Computed values

ωB97M(2)//PBE0-D3(BJ) gives the gas-phase reaction MoO2Br → MoO2 + Br (remark: not checked against measurements) a reaction enthalpy at 298 K of 391.3 kJ mol⁻¹.
PBE0-D3(BJ)//ωB97X-D3(BJ) gives the vapor-phase conversion of Pt(CH<sub>3</sub>)<sub>2</sub>(CO) into PtH(SiH<sub>3</sub>)(CH<sub>3</sub>)<sub>2</sub>(CO) via SiH<sub>4</sub> oxidative addition (remark: the same calculation in ωB97M-V missed its lab check on transition metals' reaction enthalpies; the bond is only partly broken in the product) an enthalpy of reaction at 298 K of -84.5 kJ mol⁻¹.
ωB97M-V//ωB97X-D3(BJ) gives the gas-phase ligand exchange SiH3N(CH3)2 + BH3 → SiH4 + BH2N(CH3)2 (remark: not checked against measurements) an enthalpy of reaction at 298 K of -123.4 kJ mol⁻¹, a Gibbs free energy of reaction at 100 °C and 1 bar of -115.7 kJ mol⁻¹, a Gibbs free energy of reaction at 200 °C and 1 bar of -113.6 kJ mol⁻¹, a Gibbs free energy of reaction at 300 °C and 1 bar of -111.5 kJ mol⁻¹ and a Gibbs free energy of reaction at 400 °C and 1 bar of -109.3 kJ mol⁻¹.
CCSD(T)//ωB97X-D3(BJ) gives the vapor-phase abstraction reaction of ZrCl<sub>4</sub> with hydrogen atoms producing ZrCl<sub>3</sub> and HCl (remark: the same calculation in ωB97M-V missed its lab check on transition metals' reaction enthalpies) an enthalpy of reaction at 298 K of 45.5 kJ mol⁻¹.
ωB97M-V//ωB97X-D3(BJ) gives the gas-phase reaction Mo(CO)5 + Si(NH2)(OSiH3)3 → MoH(NHSi(OSiH3)3)(CO)5 (second reactant: a molecular model of an amino group on oxide; surface modeled: silicon oxynitride) (remark: not checked against measurements; the pair has a much lower bound form, so the molecule may stay on the site instead; the product's new H bridges the metal and a ligand's carbon) an enthalpy of reaction at 298 K of 33.6 kJ mol⁻¹, a Gibbs free energy of reaction at 100 °C and 1 bar of 109.1 kJ mol⁻¹, a Gibbs free energy of reaction at 200 °C and 1 bar of 130.1 kJ mol⁻¹, a Gibbs free energy of reaction at 300 °C and 1 bar of 151.0 kJ mol⁻¹ and a Gibbs free energy of reaction at 400 °C and 1 bar of 171.7 kJ mol⁻¹.
CCSD(T)//ωB97X-D3(BJ) gives WOCl<sub>4</sub> + Al(CH<sub>3</sub>)<sub>3</sub> → WO(CH<sub>3</sub>)Cl<sub>3</sub> + Al(CH<sub>3</sub>)<sub>2</sub>Cl (gas-phase ligand exchange) (remark: not checked against measurements) an enthalpy of reaction at 298 K of -75.2 kJ mol⁻¹.
RPBE//PBE0-D3(BJ) predicts that the gas-phase reaction TiI3 → TiI2 + I (remark: not checked against measurements) has a reaction enthalpy at 298 K of 286.1 kJ mol⁻¹.
ωB97M-V//ωB97X-D3(BJ) gives the gas-phase oxidative addition Ir(MeCp) + CH4 → IrH(MeCp)(CH3) (remark: this method missed its lab check on transition metals' reaction enthalpies; strong spin-orbit coupling is left out) an enthalpy of reaction at 298 K of -212.7 kJ mol⁻¹, a Gibbs free energy of reaction at 100 °C and 1 bar of -156.0 kJ mol⁻¹, a Gibbs free energy of reaction at 200 °C and 1 bar of -140.9 kJ mol⁻¹, a Gibbs free energy of reaction at 300 °C and 1 bar of -126.0 kJ mol⁻¹ and a Gibbs free energy of reaction at 400 °C and 1 bar of -111.3 kJ mol⁻¹.
ωB97M-V//ωB97X-D3(BJ) predicts that the gas-phase reaction Ru(C2H5)Cp(CO) + B(OH)(OSiH3)2 → RuH(OB(OSiH3)2)(C2H5)Cp(CO) (second reactant: a molecular model of boron's hydroxyl; surface modeled: silica) (remark: not checked against measurements; a species has a lower, rearranged form) has an enthalpy of reaction at 298 K of 30.7 kJ mol⁻¹, a Gibbs free energy of reaction at 100 °C and 1 bar of 100.8 kJ mol⁻¹, a Gibbs free energy of reaction at 200 °C and 1 bar of 120.7 kJ mol⁻¹, a Gibbs free energy of reaction at 300 °C and 1 bar of 140.6 kJ mol⁻¹ and a Gibbs free energy of reaction at 400 °C and 1 bar of 160.4 kJ mol⁻¹.
ωB97M(2)//PBE0-D3(BJ) predicts that the gas-phase reaction AlCl2(NHiPr) → AlCl2(NH2) + propene (remark: not checked against measurements) has a reaction enthalpy at 298 K of 67.2 kJ mol⁻¹.
PBE0-D3(BJ) predicts that the gas-phase reaction SnCl3(OMe) → SnHCl3 + HCHO (remark: not checked against measurements) has a reaction enthalpy at 298 K of 108.7 kJ mol⁻¹ and a ΔS<sub>rxn</sub> at 298 K and 1 bar of 145 J/(mol K).
PBE0-D3(BJ)//ωB97X-D3(BJ) predicts that the formation of MoO<sub>2</sub>Br and SiBrCl<sub>3</sub> from MoO<sub>2</sub>Br<sub>2</sub> and SiCl<sub>3</sub> via gas-phase abstraction (remark: the same calculation in ωB97M-V missed its lab check on transition metals' reaction enthalpies) has an enthalpy of reaction at 298 K of -23.5 kJ mol⁻¹.
ωB97M(2)//PBE0-D3(BJ) gives the gas-phase reaction BH2N(CH3)2 → BN(CH3)2 + H2 (remark: not checked against measurements) a reaction enthalpy at 298 K of 309.8 kJ mol⁻¹.
RPBE//PBE0-D3(BJ) gives the gas-phase reaction SiCl3N(C(CH3)(NCH3))(CH3) → SiCl3N(C(CH3)(N))(CH3) + CH3 (remark: not checked against measurements) a reaction enthalpy at 298 K of 316.4 kJ mol⁻¹.
PBE0-D3(BJ) predicts that the gas-phase reaction MoOF4 → MoF4 + O (remark: not checked against measurements) has a reaction enthalpy at 298 K of 552.5 kJ mol⁻¹ and a ΔS<sub>rxn</sub> (298 K, 1 bar) of 169 J/(mol K).
CCSD(T)//PBE0-D3(BJ) gives the gas-phase reaction Zn(iPr)2 → ZnH(iPr) + propene (remark: not checked against measurements) a reaction enthalpy at 298 K of 89.6 kJ mol⁻¹.
PBE0-D3(BJ) gives the gas-phase reaction TeEt2 + HF → TeEtF + C2H6 (remark: not checked against measurements) a reaction enthalpy at 298 K of 10.5 kJ mol⁻¹ and a ΔS<sub>rxn</sub> at 298 K and 1 bar of 21 J/(mol K).
CCSD(T)//PBE0-D3(BJ) predicts that the gas-phase reaction AlHBr2 → AlBr2 + H (remark: not checked against measurements) has a reaction enthalpy at 298 K of 347.2 kJ mol⁻¹.
PBE0-D3(BJ)//ωB97X-D3(BJ) gives Ta(CH<sub>3</sub>)<sub>3</sub>Cl<sub>2</sub> + Si<sub>2</sub>H<sub>6</sub> → TaH(CH<sub>3</sub>)<sub>3</sub>Cl + SiH<sub>3</sub>SiH<sub>2</sub>Cl (gas-phase ligand exchange) (remark: not checked against measurements) an enthalpy of reaction at 298 K of 95.7 kJ mol⁻¹.
PW6B95-D3(BJ)//ωB97X-D3(BJ) gives the metathesis reaction Rh(CH2CHCH2)(CO)2 + AlCl3 → RhCl(CO)2 + Al(CH2CHCH2)Cl2 in the gas phase (remark: not checked against measurements) an enthalpy of reaction at 298 K of 160.9 kJ mol⁻¹.
r2SCAN-D4//PBE0-D3(BJ) gives the gas-phase reaction CoCl2(tmeda) + H2 → CoHCl(tmeda) + HCl (tmeda: tetramethylethylenediamine) (remark: not checked against measurements) a reaction enthalpy at 298 K of 169.4 kJ mol⁻¹.
PBE0-D3(BJ)//ωB97X-D3(BJ) predicts that the gas-phase reaction of MoOCl<sub>3</sub> with SiH<sub>3</sub>N(CH<sub>3</sub>)<sub>2</sub> to give MoO(N(CH<sub>3</sub>)<sub>2</sub>)Cl<sub>2</sub> and SiH<sub>3</sub>Cl (remark: not checked against measurements) has an enthalpy of reaction at 298 K of -46.8 kJ mol⁻¹.
r2SCAN-D4//ωB97X-D3(BJ) predicts that the gas-phase reaction CoCp(CO) + Si(OH)(CH3)(OSiH3)2 → CoH(OSi(CH3)(OSiH3)2)Cp(CO) (second reactant: a molecular model of a silanol beside a methyl; surface modeled: a low-k organosilicate) (remark: not checked against measurements) has an enthalpy of reaction at 298 K of -31.6 kJ mol⁻¹.
PBE0-D3(BJ) gives the gas-phase reaction SnH3(OiPr) → SnH3(OH) + propene (remark: not checked against measurements) a reaction enthalpy at 298 K of 67.5 kJ mol⁻¹ and a ΔS<sub>rxn</sub> at 298 K and 1 bar of 172 J/(mol K).